Computed values

MoTi (010) (#59), film thickness 14.1 Å by DFT (PBEsol) => workfunction 3.61 eV
ZnCuTe₂ (#156) by PBEsol+D3(BJ) => density of electronic states g(E) within roughly 0.2 eV on either side of the Fermi level 0.495 states/eV per atom, mean Fermi speed 4.677 10⁵ m/s
ZnCdSiO₄ (#8), In_Zn center (3-fold site), 1-in-4 replacement by r2SCAN+D3(BJ)-ATM => ΔE_sub 1.56 eV
InHBr (001) (#12), film thickness 13.4 Å by MVS => calculated band-gap energy 2.63 eV